Formula  Space group  Case  Method  Result
(10-12)[1-210] symmetric tilt grain boundary in hcp Ru  -  pulled along its normal at 0 K with the lateral lattice held, 32-site bicrystal 2.7 Å across at its narrowest with boundaries 13 Å apart, 450 eV cutoff, strain counted from the clean bicrystal's length  r²SCAN  distance between the Ru-Ru neighbours that the load stretches most (at the highest stress) 3.57 Å; radius of the largest void, to the nearest nucleus (at the highest stress) 1.9 Å; largest lateral slip between neighbouring atoms (at the highest stress) 0.2 Å
RuAl  Pm-3m  in compression along [100], other stresses relaxed  r²SCAN  Ru–Ru bond length (most elongated bond, 10% compressive strain) 3.082 Å; Ru–Ru bond length (most elongated bond, 12% compressive strain) 3.104 Å; Ru–Ru bond length (most elongated bond, 14% compressive strain) 3.130 Å; Ru–Ru bond length (most elongated bond, 16% compressive strain) 3.163 Å